{"compound": "In₂Al₄N₅Sb", "space_group": "P3m1, no. 156", "method": "PET-OMAD-S (machine-learned potential)", "remark": "without LO-TO splitting", "highest optical phonon frequency at Γ [1/cm]": 804}
{"compound": "W₃Pt₂Ni", "space_group": "P4/mmm, no. 123", "method": "PET-OMat-S (machine-learned potential)", "remark": "without LO-TO splitting", "highest optical phonon frequency at Γ [1/cm]": 203}
{"compound": "GeBiTe₃", "space_group": "R3̄, no. 148", "method": "MACE-MPA-0+D3(BJ) (machine-learned potential)", "remark": "without LO-TO splitting", "highest optical phonon frequency at Γ [1/cm]": 269}
{"compound": "C₆F₈O₄", "space_group": "P1̄, no. 2", "system": "at 4.5 GPa", "method": "rVV10", "remark": "without LO-TO splitting", "highest optical phonon frequency at Γ [1/cm]": 1755}
{"compound": "MgLi₂SiS₂Se₂", "space_group": "C2, no. 5", "method": "PET-MAD-S 1.6 (machine-learned potential)", "remark": "without LO-TO splitting", "highest optical phonon frequency at Γ [1/cm]": 506}
{"compound": "B2In3N4P", "space_group": "I-4m2", "method": "PET-OMAD-S (machine-learned potential)", "remark": "without LO-TO splitting", "highest optical phonon frequency at Γ [1/cm]": 802}
{"compound": "Sb2S2Se", "space_group": "Immm", "method": "LDA", "remark": "without LO-TO splitting", "highest optical phonon frequency at Γ [1/cm]": 232}
{"compound": "NbZnCd2In3", "space_group": "C2/m", "method": "PBEsol", "remark": "without LO-TO splitting", "highest optical phonon frequency at Γ [1/cm]": 214}
{"compound": "AuCuSb", "space_group": "P2₁3, no. 198", "method": "PET-MAD-S 1.6 (machine-learned potential)", "remark": "without LO-TO splitting", "highest optical phonon frequency at Γ [1/cm]": 185}
{"compound": "HfRh2Cu", "space_group": "P4/mmm", "method": "PET-MAD-S 1.6 (machine-learned potential)", "remark": "without LO-TO splitting", "highest optical phonon frequency at Γ [1/cm]": 221}
{"compound": "C2H6N4Se2", "space_group": "P21/c", "system": "at 3 GPa", "method": "PET-MAD-S 1.6+D3(BJ) (machine-learned potential)", "remark": "without LO-TO splitting", "highest optical phonon frequency at Γ [1/cm]": 3314}
{"compound": "NbWAl₂Rh₂", "space_group": "Imm2, no. 44", "method": "PBEsol", "remark": "without LO-TO splitting", "highest optical phonon frequency at Γ [1/cm]": 541}
{"compound": "TiCrIr₆", "space_group": "P6̄m2, no. 187", "method": "HSE06", "remark": "without LO-TO splitting", "highest optical phonon frequency at Γ [1/cm]": 276}
{"compound": "BeO", "space_group": "P42/mnm", "system": "+1% biaxial strain in the (001) plane", "method": "PET-OMAD-S+D3(BJ) (machine-learned potential)", "remark": "without LO-TO splitting", "highest optical phonon frequency at Γ [1/cm]": 973, "measured": "unstrained BeO (bromellite, P63mc): highest zone-centre phonon 1097 cm⁻¹ (Raman)"}
{"compound": "In3GaTe3Se", "space_group": "Cm", "method": "PET-OMAD-S (machine-learned potential)", "remark": "without LO-TO splitting", "highest optical phonon frequency at Γ [1/cm]": 135}
{"compound": "PdPt₆", "space_group": "R3̄m, no. 166", "method": "EAM (force field)", "remark": "without LO-TO splitting", "highest optical phonon frequency at Γ [1/cm]": 154}
{"compound": "Nb₂Ti₃N₅", "space_group": "P6̄m2, no. 187", "method": "PET-OMat-S (machine-learned potential)", "remark": "without LO-TO splitting", "highest optical phonon frequency at Γ [1/cm]": 609}
{"compound": "ZrNbNi12Sb2", "space_group": "I4/mmm", "method": "PET-OMat-S (machine-learned potential)", "remark": "without LO-TO splitting", "highest optical phonon frequency at Γ [1/cm]": 239}
{"compound": "Gd₄BiSbN₄", "space_group": "P4/mmm, no. 123", "method": "MACE-MPA-0 (machine-learned potential)", "remark": "doubtful: it relaxed to a cell whose proportions differ from the given one's by over 8%; without LO-TO splitting", "highest optical phonon frequency at Γ [1/cm]": 498}
{"compound": "In₄Al₃NSb₆", "space_group": "R3m, no. 160", "method": "PET-OMat-S (machine-learned potential)", "remark": "without LO-TO splitting", "highest optical phonon frequency at Γ [1/cm]": 473}
{"compound": "CsRbBr₂I₄", "space_group": "R3̄m, no. 166", "method": "LDA", "remark": "without LO-TO splitting", "highest optical phonon frequency at Γ [1/cm]": 170}
{"compound": "Mn₄FeAl₂O", "space_group": "P3̄m1, no. 164", "method": "SevenNet-l3i5 (machine-learned potential)", "remark": "doubtful: it relaxed to a cell whose proportions differ from the given one's by over 8%; without LO-TO splitting", "highest optical phonon frequency at Γ [1/cm]": 665}
{"compound": "C₁₃H₁₇I₂N₅O₂Pt", "space_group": "P1̄, no. 2", "method": "rVV10", "remark": "without LO-TO splitting", "highest optical phonon frequency at Γ [1/cm]": 3292}
{"compound": "Au2AgCo2Zn2", "space_group": "C2/m", "method": "PBEsol", "remark": "doubtful: it relaxed to a cell whose proportions differ from the given one's by over 8%; without LO-TO splitting", "highest optical phonon frequency at Γ [1/cm]": 251}
{"compound": "NaInTe", "space_group": "Cmcm, no. 63", "method": "PET-OMat-S (machine-learned potential)", "remark": "without LO-TO splitting", "highest optical phonon frequency at Γ [1/cm]": 184}
{"compound": "C₁₂H₁₆Cl₄N₂O₆Pt", "space_group": "P1̄, no. 2", "method": "PET-MAD-S 1.6+D3(BJ) (machine-learned potential)", "remark": "without LO-TO splitting", "highest optical phonon frequency at Γ [1/cm]": 3667}
{"compound": "Pt₅Ag", "space_group": "P6̄2m, no. 189", "method": "HSE06", "remark": "without LO-TO splitting", "highest optical phonon frequency at Γ [1/cm]": 185}
{"compound": "Ir3Cu5", "space_group": "P4mm", "method": "SevenNet-l3i5 (machine-learned potential)", "remark": "without LO-TO splitting", "highest optical phonon frequency at Γ [1/cm]": 213}
{"compound": "GeC", "space_group": "P6₃/mmc, no. 194", "system": "ε_[0001] = -2.4%, uniaxial", "method": "GFN1-xTB (tight binding)", "remark": "doubtful: it relaxed to a cell whose proportions differ from the given one's by over 8%; without LO-TO splitting", "highest optical phonon frequency at Γ [1/cm]": 808}
{"compound": "C₂₉H₂₃OP", "space_group": "Cc, no. 9", "system": "at 1 GPa", "method": "HSE06+D3(BJ)", "remark": "without LO-TO splitting", "highest optical phonon frequency at Γ [1/cm]": 3259}
{"compound": "Cu₄Zn₂SiGeO₄Te₄", "space_group": "Amm2, no. 38", "method": "MACE-MPA-0 (machine-learned potential)", "remark": "doubtful: it relaxed to a cell whose proportions differ from the given one's by over 8%; without LO-TO splitting", "highest optical phonon frequency at Γ [1/cm]": 681}
{"compound": "Zr₃TaMo₈", "space_group": "R3m, no. 160", "method": "SevenNet-0 (machine-learned potential)", "remark": "without LO-TO splitting", "highest optical phonon frequency at Γ [1/cm]": 245}